{"formula": "Pd5Pt7Al4", "sg": "Amm2", "xc": "PBEsol", "density of states within about 0.4 eV of the Fermi energy [states/eV per atom]": 0.575, "enthalpy of mixing ΔH_mix from the P4/mbm end members Pt₃Al and Pd₃Al [meV atom⁻¹]": -7.492}